crystal	system	functional	remark	lowest Hirshfeld spin population on a single F atom	maximum Hirshfeld spin population on a single F atom
gaseous [(AlF3)2]⁻	doublet, rearranged, anion of: aluminium trifluoride dimer	ωB97X-D3(BJ)	-	0.00	0.05
gaseous Nb(NtBu)F3⁺	doublet, cation of: (tert-butylimido)trifluoroniobium	ωB97X-D3(BJ)	-	0.00	0.03
gaseous WH2F3	name: trifluorodihydridotungsten	ωB97X-D3(BJ)	-	0.00	0.08
gaseous TiHF3⁻	doublet, anion of: trifluorohydridotitanium	ωB97X-D3(BJ)	-	0.01	0.04
gaseous NHF2⁻	doublet, in loosely held pieces, anion of: difluoroamine	ωB97X-D3(BJ)	-	0.00	0.11
gaseous SiCpF3⁻	doublet, anion of: (cyclopentadienyl)trifluorosilane	ωB97X-D3(BJ)	the ion is at best metastable	0.02	0.10